formula	system	functional	remark	E$_{TS}$ relative to the separated reactants [eV]	energy barrier with respect to the adsorbed state [eV]	energy of the adsorbed products relative to the separated reactants [eV]	overall reaction energy, separated reactants to separated products [eV]
amorphous SiO$_{2}$ film surface with an areal OH density of 4.1/nm²	reaction O-H* + MoO2Cl2 → O-MoO2Cl* + HCl at a full inhibitor layer of benzotriazole (bound by benzotriazole + OH* → C6H4N3* + H2O; 2.1 per nm²), 1.45 nm² cell	rev-vdW-DF2//r²SCAN+rVV10	not checked against measurements; one patch of a glass that a learned potential made; the slab has a lower form	0.39	1.31	0.03	0.41